With r2SCAN meta-GGA, we obtain for WFeRhPt (I-4m2) (remark: metallic, and in good metals electrons carry most of the heat) a ratio of bulk to shear moduli (K/G) of 1.99, a longitudinal speed of sound of 5.36 km/s, a S-wave velocity V_S of 2.94 km/s, an average elastic wave velocity v_m of 3.28 km/s, a Debye temperature (Θ_D) of 404 K and an amorphous limit of the lattice thermal conductivity of 1.1 W/m·K.

Calculations on La2CuFeO6 (lanthanum copper iron oxide) (P2_1/c, #14) with r2SCAN+U yield a ratio of bulk to shear moduli (K/G) of 2.09, a longitudinal speed of sound of 6.26 km/s, a S-wave velocity V_S of 3.38 km/s, an average elastic wave velocity v_m of 3.77 km/s, a Debye temperature (Θ_D) of 493 K and an amorphous limit of the lattice thermal conductivity of 1.4 W/m·K.

Calculations on Sc4In5 intermetallic (I4/mmm, #139) with r2SCAN meta-GGA (remark: metallic, and in good metals electrons carry most of the heat) yield a ratio of bulk to shear moduli (K/G) of 2.00, a longitudinal speed of sound of 4.30 km/s, a S-wave velocity V_S of 2.35 km/s, an average elastic wave velocity v_m of 2.63 km/s, a Debye temperature (Θ_D) of 275 K and an amorphous limit of the lattice thermal conductivity of 0.62 W/m·K.

Calculations on Ag4InF7 (silver indium fluoride) (P-1, #2) with r2SCAN meta-GGA yield a ratio of bulk to shear moduli (K/G) of 3.47, a longitudinal speed of sound of 3.11 km/s, a S-wave velocity V_S of 1.42 km/s, an average elastic wave velocity v_m of 1.60 km/s, a Debye temperature (Θ_D) of 196 K and an amorphous limit of the lattice thermal conductivity of 0.56 W/m·K.

Calculations on Ba5PdAg2 intermetallic (C2/c, #15) with r2SCAN meta-GGA (remark: metallic, and in good metals electrons carry most of the heat) yield a ratio of bulk to shear moduli (K/G) of 2.50, a longitudinal speed of sound of 2.27 km/s, a S-wave velocity V_S of 1.16 km/s, an average elastic wave velocity v_m of 1.30 km/s, a Debye temperature (Θ_D) of 111 K and an amorphous limit of the lattice thermal conductivity of 0.21 W/m·K.

Calculations on BaCaPt2Sn2 (P-3m1) with r2SCAN meta-GGA (remark: metallic, and in good metals electrons carry most of the heat) yield a ratio of bulk to shear moduli (K/G) of 2.36, a longitudinal speed of sound of 3.43 km/s, a S-wave velocity V_S of 1.79 km/s, an average elastic wave velocity v_m of 2.00 km/s, a Debye temperature (Θ_D) of 201 K and an amorphous limit of the lattice thermal conductivity of 0.45 W/m·K.

Calculations on MgSnF6 (magnesium tin fluoride) (P312, #149) with r2SCAN meta-GGA yield a ratio of bulk to shear moduli (K/G) of 1.46, a longitudinal speed of sound of 4.88 km/s, a S-wave velocity V_S of 2.92 km/s, an average elastic wave velocity v_m of 3.23 km/s, a Debye temperature (Θ_D) of 415 K and an amorphous limit of the lattice thermal conductivity of 1.1 W/m·K.

Calculations on Sr2ZnGa (P21/m) with r2SCAN meta-GGA (remark: metallic, and in good metals electrons carry most of the heat) yield a ratio of bulk to shear moduli (K/G) of 3.19, a longitudinal speed of sound of 3.18 km/s, a S-wave velocity V_S of 1.49 km/s, an average elastic wave velocity v_m of 1.68 km/s, a Debye temperature (Θ_D) of 159 K and an amorphous limit of the lattice thermal conductivity of 0.35 W/m·K.

Calculations on Ti3Ni3GeSi2 (P-62m) with r2SCAN meta-GGA (remark: metallic, and in good metals electrons carry most of the heat) yield a ratio of bulk to shear moduli (K/G) of 1.90, a longitudinal speed of sound of 6.98 km/s, a S-wave velocity V_S of 3.88 km/s, an average elastic wave velocity v_m of 4.32 km/s, a Debye temperature (Θ_D) of 544 K and an amorphous limit of the lattice thermal conductivity of 1.5 W/m·K.

Calculations on Ca4BiAsO (I4mm) with r2SCAN meta-GGA yield a ratio of bulk to shear moduli (K/G) of 1.37, a longitudinal speed of sound of 4.80 km/s, a S-wave velocity V_S of 2.92 km/s, an average elastic wave velocity v_m of 3.22 km/s, a Debye temperature (Θ_D) of 329 K and an amorphous limit of the lattice thermal conductivity of 0.69 W/m·K.

Calculations on Cr4SnTe8 (chromium tin telluride) (R-3m, #166) with r2SCAN+rVV10 (remark: metallic, and in good metals electrons carry most of the heat) yield a ratio of bulk to shear moduli (K/G) of 1.86, a longitudinal speed of sound of 3.09 km/s, a S-wave velocity V_S of 1.73 km/s, an average elastic wave velocity v_m of 1.93 km/s, a Debye temperature (Θ_D) of 187 K and an amorphous limit of the lattice thermal conductivity of 0.39 W/m·K.

Calculations on Cu3ScS3 (R-3) with r2SCAN meta-GGA yield a ratio of bulk to shear moduli (K/G) of 2.07, a longitudinal speed of sound of 5.50 km/s, a S-wave velocity V_S of 2.98 km/s, an average elastic wave velocity v_m of 3.33 km/s, a Debye temperature (Θ_D) of 391 K and an amorphous limit of the lattice thermal conductivity of 1.0 W/m·K.

With r2SCAN+rVV10, we obtain for CsTbS2 (cesium terbium sulfide) (P6_3/mmc, #194) a ratio of bulk to shear moduli (K/G) of 1.69, a longitudinal speed of sound of 4.07 km/s, a S-wave velocity V_S of 2.34 km/s, an average elastic wave velocity v_m of 2.60 km/s, a Debye temperature (Θ_D) of 253 K and an amorphous limit of the lattice thermal conductivity of 0.52 W/m·K.

Calculations on Mg8RuGa2 intermetallic (C2/m, #12) with r2SCAN meta-GGA (remark: metallic, and in good metals electrons carry most of the heat) yield a ratio of bulk to shear moduli (K/G) of 1.80, a longitudinal speed of sound of 5.14 km/s, a S-wave velocity V_S of 2.90 km/s, an average elastic wave velocity v_m of 3.23 km/s, a Debye temperature (Θ_D) of 358 K and an amorphous limit of the lattice thermal conductivity of 0.84 W/m·K.

Calculations on InTi5S8 (indium titanium sulfide) (C2/m, #12) with r2SCAN meta-GGA yield a ratio of bulk to shear moduli (K/G) of 1.62, a longitudinal speed of sound of 5.48 km/s, a S-wave velocity V_S of 3.19 km/s, an average elastic wave velocity v_m of 3.54 km/s, a Debye temperature (Θ_D) of 396 K and an amorphous limit of the lattice thermal conductivity of 0.93 W/m·K.

Calculations on Ba2NdCu3O6 (barium neodymium copper oxide) (P4/mmm, #123) with r2SCAN meta-GGA yield a ratio of bulk to shear moduli (K/G) of 2.25, a longitudinal speed of sound of 5.04 km/s, a S-wave velocity V_S of 2.66 km/s, an average elastic wave velocity v_m of 2.98 km/s, a Debye temperature (Θ_D) of 359 K and an amorphous limit of the lattice thermal conductivity of 0.95 W/m·K.

Calculations on Rh12ZnB6 (rhodium zinc boride) (Im-3, #204) with r2SCAN meta-GGA (remark: metallic, and in good metals electrons carry most of the heat) yield a ratio of bulk to shear moduli (K/G) of 3.23, a longitudinal speed of sound of 5.62 km/s, a S-wave velocity V_S of 2.63 km/s, an average elastic wave velocity v_m of 2.96 km/s, a Debye temperature (Θ_D) of 391 K and an amorphous limit of the lattice thermal conductivity of 1.2 W/m·K.

With r2SCAN+rVV10, we obtain for CrSbSe3 (P21/m) a ratio of bulk to shear moduli (K/G) of 1.91, a longitudinal speed of sound of 3.28 km/s, a S-wave velocity V_S of 1.82 km/s, an average elastic wave velocity v_m of 2.03 km/s, a Debye temperature (Θ_D) of 209 K and an amorphous limit of the lattice thermal conductivity of 0.46 W/m·K.

Calculations on NbP2 (niobium phosphide) (C2/m, #12) with r2SCAN meta-GGA (remark: metallic, and in good metals electrons carry most of the heat) yield a ratio of bulk to shear moduli (K/G) of 1.44, a longitudinal speed of sound of 7.61 km/s, a S-wave velocity V_S of 4.57 km/s, an average elastic wave velocity v_m of 5.05 km/s, a Debye temperature (Θ_D) of 596 K and an amorphous limit of the lattice thermal conductivity of 1.5 W/m·K.

Calculations on CoNi9Ge2 (P4/mmm) with r2SCAN meta-GGA (remark: metallic, and in good metals electrons carry most of the heat) yield a ratio of bulk to shear moduli (K/G) of 2.18, a longitudinal speed of sound of 6.09 km/s, a S-wave velocity V_S of 3.25 km/s, an average elastic wave velocity v_m of 3.63 km/s, a Debye temperature (Θ_D) of 487 K and an amorphous limit of the lattice thermal conductivity of 1.4 W/m·K.

With r2SCAN+rVV10, we obtain for Ag2HgSiTe2Se2 (Fmm2, #42) a ratio of bulk to shear moduli (K/G) of 3.83, a longitudinal speed of sound of 3.25 km/s, a S-wave velocity V_S of 1.43 km/s, an average elastic wave velocity v_m of 1.62 km/s, a Debye temperature (Θ_D) of 158 K and an amorphous limit of the lattice thermal conductivity of 0.37 W/m·K.

Calculations on Zn4OS3 (P-43m, #215) with r2SCAN meta-GGA yield a ratio of bulk to shear moduli (K/G) of 2.49, a longitudinal speed of sound of 5.59 km/s, a S-wave velocity V_S of 2.86 km/s, an average elastic wave velocity v_m of 3.20 km/s, a Debye temperature (Θ_D) of 368 K and an amorphous limit of the lattice thermal conductivity of 0.94 W/m·K.

Calculations on Rb2LiVO4 (rubidium lithium vanadium oxide) (Cmc2_1, #36) with r2SCAN meta-GGA yield a ratio of bulk to shear moduli (K/G) of 3.98, a longitudinal speed of sound of 3.75 km/s, a S-wave velocity V_S of 1.63 km/s, an average elastic wave velocity v_m of 1.84 km/s, a Debye temperature (Θ_D) of 213 K and an amorphous limit of the lattice thermal conductivity of 0.59 W/m·K.

With r2SCAN+rVV10, we obtain for La(H2PO2)3·H2O (P-1, #2) a ratio of bulk to shear moduli (K/G) of 2.63, a longitudinal speed of sound of 3.78 km/s, a S-wave velocity V_S of 1.90 km/s, an average elastic wave velocity v_m of 2.13 km/s, a Debye temperature (Θ_D) of 282 K and an amorphous limit of the lattice thermal conductivity of 0.83 W/m·K.